| formula | symmetry | theory | principal EFG component V_zz at the Hf site [×10²¹ V/m²] | quadrupole asymmetry parameter for hafnium | Hf NQCC (absolute value) [MHz] | highest-frequency Hf NQR line [MHz] | principal EFG component V_zz at the Rh site [×10²¹ V/m²] | quadrupole asymmetry parameter for rhodium |
|---|---|---|---|---|---|---|---|---|
| Hf3Rh2Ga3 | P-62m | r2SCAN meta-GGA | 21.9 | 0.34 | 1782 | 377 | 11.6 | 0.00 |